First-principles data

AlNbTaW$_5$ (Pm, monoclinic) was studied in r2SCAN, where its polycrystalline shear wave velocity equals 2.587 km s⁻¹ and its Debye temperature from elastic wave velocities equals 340.5 K.

NbS$_6$V$_2$ (P$\bar{3}$1m, trigonal) was studied in TM, where its DOS near E$_F$ (about ±0.4 eV) equals 0.589 states/eV per atom, its spin polarisation near the Fermi level equals 46.75 % and its largest single-site spin moment (m$_{max}$) equals 1.112 μB.

Within HISS, a (110) film of Ru$_3$Ti$_5$ (~9 Å thick, outermost Ru replaced by Ni) is found to have a calculated band gap of 0.0 eV.

Within r²SCAN+rVV10, FeGeOSe (Pca2$_1$, orthorhombic) (remark: not the ground state) is found to have an enthalpy of formation of -0.7 eV/atom.